- Zr$_{2}$AgAl (P4/mmm, #123), +1.5% uniaxial strain along [110], other dimensions held: EAM (force field) (remark: without LO-TO splitting) top optical phonon 226 cm⁻¹
- KSiH$_{3}$ (P2$_{1}$/m, #11): PBEsol energy of formation -0.15 eV per atom
- SrMgAg (P4/nmm): PET-OMAD-S (machine-learned potential) lowest optical phonon at the zone centre (negative if imaginary) 70.68 cm⁻¹
- cubic antiperovskite Ba$_{3}$SnO: PBEsol shear modulus (Hill average) 27.64 GPa, Young's modulus (Hill average) 67.88 GPa, elastic constant C11 77.29 GPa, elastic constant C12 23.79 GPa, elastic constant C44 28.24 GPa, Poisson's ratio (Hill average) 0.228
- LaCu$_{2}$P$_{2}$ (I4/mmm, #139): PET-OMat-S (machine-learned potential) energy of formation -0.75 eV per atom
- VPdSb (F-43m, #216), at 2.5 GPa: MACE-MPA-0 (machine-learned potential) lowest optical phonon at the zone centre (negative if imaginary) 124.0 cm⁻¹
- CaSnO$_{2}$S (P4mm, #99): WC mean electron mass 0.15 electron masses
- TiSnS$_{4}$ (P-3m1, #164), +1.5% biaxial strain in the (0001) plane: HSE06+D3(BJ) calculated band gap 1.22 eV